| compound | system | theory | remark | result |
|---|---|---|---|---|
| methylated a-SiO2 representing SiOCH, with surface densities of 2.8 nm⁻² for Si-CH3 and 1.4 nm⁻² for OH | CF3C2H4SH adsorbed, 1.45 nm² supercell, gas pressure 10 Pa | transition-state theory on rev-vdW-DF2//r²SCAN+rVV10 | not checked against measurements; one patch of a glass that a learned potential made; the slab may have a lower form | log10(equilibrium coverage) of the molecularly adsorbed species at 250 °C, as a fraction of sites and with reactions neglected -7.8 |
| amorphous Si3N4 with 4.3 NH2 and 4.3 NH per nm² | triethylaluminium adsorbed, 1.16 nm² cell, gas at 10 Pa | transition-state theory on r²SCAN+rVV10 | not checked against measurements; one patch of a glass that a learned potential made; the slab has a lower form | log10(equilibrium coverage) of the molecularly adsorbed species at 250 °C, as a fraction of sites and with reactions neglected 0.0 |
| clean W(110) | MoCl5 adsorbed on a full inhibitor layer of 1,2,4-triazole (bound by triazole → C2H3N3*; 2.7 per nm²), less one molecule per cell,, 1.48 nm² supercell, gas pressure 10 Pa | transition-state theory on r²SCAN+rVV10 | not checked against measurements; with estimated vibrations | log10(equilibrium coverage) of the molecularly adsorbed species at 400 °C, as a fraction of sites and with reactions neglected 0.0 |
| clean Mo(110) | trichloro(cyclopentadienyl)hafnium adsorbed, 1.12 nm² supercell, gas pressure 10 Pa | transition-state theory on optB88-vdW//r²SCAN+rVV10 | not checked against measurements; the adsorbed molecule has a nearly broken bond | log10(equilibrium coverage) of the molecularly adsorbed species at 250 °C, as a fraction of sites and with reactions neglected 0.0 |
| bare C54-TiSi2(001) | MoO2Cl2 adsorbed on a full inhibitor layer of (dimethylamino)trimethylsilane (bound by SiMe3(NMe2) → SiC3H9* + C2H6N*; 1.3 per nm²), 1.57 nm² cell, gas at 10 Pa | transition-state theory on rev-vdW-DF2//r²SCAN+rVV10 | not checked against measurements; the slab has a lower form; with estimated vibrations | log10(equilibrium coverage) of the molecularly adsorbed species at 400 °C, as a fraction of sites and with reactions neglected 0.0 |
| amorphous Al2O3 with 7.2 OH/nm² | WCl5 adsorbed on a full inhibitor layer of (dimethylamino)trimethylsilane (bound by SiMe3(NMe2) + H* → SiC3H9* + C2H7N; 2.7 per nm²), less one molecule per cell,, 1.11 nm² supercell, gas pressure 10 Pa | transition-state theory on r²SCAN+rVV10 | not checked against measurements; one patch of a glass that a learned potential made; the slab has a lower form; with estimated vibrations | log10(equilibrium coverage) of the molecularly adsorbed species at 400 °C, as a fraction of sites and with reactions neglected -3.4 |
| amorphous HfO2 with 6.7 OH/nm² | bis(ethylcyclopentadienyl)ruthenium adsorbed on a full inhibitor layer of 3-hexyne (bound by hexyne + H* → C6H11*; 2.5 per nm²), less one molecule per cell,, 1.19 nm² supercell, gas pressure 10 Pa | transition-state theory on HSE06-D3(BJ)//r²SCAN+rVV10 | not checked against measurements; crowded by its periodic images; one patch of a glass that a learned potential made; with estimated vibrations | log10(equilibrium coverage) of the molecularly adsorbed species at 250 °C, as a fraction of sites and with reactions neglected -4.3 |
| Cu2O(100) with 5.6 bridging OH/nm² (model of native copper oxide) | bis(ethylcyclopentadienyl)ruthenium adsorbed on a full inhibitor layer of (dimethylamino)trimethylsilane (bound by SiMe3(NMe2) + H* → SiC3H9* + C2H7N; 2.8 per nm²), 1.43 nm² supercell, gas pressure 10 Pa | transition-state theory on optB88-vdW//r²SCAN+rVV10 | not checked against measurements; with estimated vibrations | log10(equilibrium coverage) of the molecularly adsorbed species at 250 °C, as a fraction of sites and with reactions neglected -6.4 |
| clean Cu(111) | bis(ethylcyclopentadienyl)ruthenium adsorbed on a full inhibitor layer of aniline (bound by aniline → C6H6N* + ½ H2; 5.4 per nm²), 1.48 nm² supercell, gas pressure 10 Pa | transition-state theory on rev-vdW-DF2//r²SCAN+rVV10 | not checked against measurements; with estimated vibrations | log10(equilibrium coverage) of the molecularly adsorbed species at 250 °C, as a fraction of sites and with reactions neglected -11.1 |
| amorphous TiO2 with 4.1 OH per nm² | MoCl5 adsorbed on a full inhibitor layer of (dimethylamino)trimethylsilane (bound by SiMe3(NMe2) + H* → SiC3H9* + C2H7N; 3.4 per nm²), less one molecule per cell,, 1.46 nm² cell, gas at 10 Pa | transition-state theory on HSE06-D3(BJ)//r²SCAN+rVV10 | not checked against measurements; one patch of a glass that a learned potential made; with estimated vibrations | log10(equilibrium coverage) of the molecularly adsorbed species at 400 °C, as a fraction of sites and with reactions neglected -7.2 |
| amorphous MoO3 with 4.1 OH/nm² (model of the native oxide on Mo) | tricarbonyl(cycloheptatriene)molybdenum adsorbed, 1.46 nm² supercell, gas pressure 10 Pa | transition-state theory on rev-vdW-DF2//r²SCAN+rVV10 | not checked against measurements; an electron probably moves on adsorption; one patch of a glass that a learned potential made | log10(equilibrium coverage) of the molecularly adsorbed species at 250 °C, as a fraction of sites and with reactions neglected -5.6 |
| TiN(111) fully covered by F atoms sitting where the next N layer would be | Mo(CO)6 adsorbed, 0.93 nm² supercell, gas pressure 10 Pa | transition-state theory on optB88-vdW//r²SCAN+rVV10 | not checked against measurements | log10(equilibrium coverage) of the molecularly adsorbed species at 250 °C, as a fraction of sites and with reactions neglected -8.8 |